DFT results

| Crystal | System | Theory | Remark | E$_{seg}$ at the most favorable segregation site, relative to a substitutional site in bulk Ir (negative if bound) [eV] |
|---|---|---|---|---|
| chlorine impurity at the CSL Σ5 (310)[001] symmetric tilt boundary in fcc iridium | one solute atom per 0.94 nm² | PBEsol | the same calculation in r2SCAN missed its lab check | -2.13 |